Simulation summary

* rhombohedral caesium hexafluorobromate (space group R-3), (14-50) facet, terminated by 2 F (out of CsBrF6), with CsBrF4 (out of CsBrF6) and CsBrF6 beneath, from the bulk band edges: r2SCAN meta-GGA EA 4.0 eV
* trigonal Ba2LaFe3O9 (space group P-3m1), (10-11) facet, terminated by half a plane of FeO2, with LaO, FeO2 and BaO beneath, from the bulk band edges: HSE06 hybrid DFT EA 4.1 eV
* trigonal caesium hexafluorohafnate (space group P-3m1), (0001) facet, Cs-terminated, with 3 F beneath, from the bulk band edges: r2SCAN meta-GGA EA 0.0 eV
* monoclinic Na(H3PO4)(HSO4) (space group P21), (001) facet, H-terminated, with O, O and P beneath, from the bulk band edges: HSE06 hybrid DFT EA 0.4 eV
* lacunar spinel GaMo4Se8, (111) facet, Ga-terminated, with Se beneath, from the bulk band edges: r2SCAN meta-GGA EA 5.3 eV
* triclinic barium hexafluoroarsenate (space group P1), (001) facet, F-terminated, with F and F beneath, from the bulk band edges: HSE06 hybrid DFT EA 4.4 eV
* orthorhombic Ca5Sn2As6 (space group Pbam), (110) facet, Ca-terminated, with As, Ca and SnAs2 beneath, from the bulk band edges: r2SCAN+rVV10 EA 1.7 eV
* orthorhombic barium monouranate (space group Pbcm), (001) facet, BaO-terminated, with O beneath, from the bulk band edges: HSE06 hybrid DFT EA 1.1 eV
* huntite-type lanthanum ferroborate, (11-23) facet, O-terminated, with half a plane of O, La (out of LaO), half a plane of B, half a plane of O, O, BO, half a plane of Fe, O (out of 3 O) and O beneath, from the bulk band edges: HSE06 hybrid DFT EA 3.6 eV
* tetragonal Hf7ZrO16 (space group I-4m2), (101) facet, terminated by 2 O, with 2 O and 4 Hf beneath, from the bulk band edges: HSE06 hybrid DFT EA 2.0 eV
* orthorhombic KBaAsO4 (space group Pnma), (100) facet, K-terminated, with O, 2 O, As and BaO beneath, from the bulk band edges: HSE06 hybrid DFT EA 1.1 eV
* triclinic Sr2Ni(SeO3)3 (space group P-1), (001) facet, O-terminated, with Se, O, O and O beneath, from the bulk band edges: HSE06 hybrid DFT EA 3.0 eV